Crystal & Symmetry & Theory & Phonon contribution to the resistivity at T = 300 K along the best-conducting axis [μΩ·cm] & Resistivity anisotropy ρ_max/ρ_min & Resistivity due to phonon scattering at 77 K, calculated with Ziman's formula [μΩ·cm] & Phonon-limited (1/ρ)(dρ/dT) at T = 300 K [% per K] & Electron momentum relaxation time at 300 K (Drude model) [fs] & Unscreened plasma energy ħω_p calculated with the PBEsol functional [eV] \\
\hline
NiPtZn2 & P4/mmm & DFT (PBEsol) & 3.58 & 1.34 & 0.77 & 0.354 & 26.8 & 6.51 \\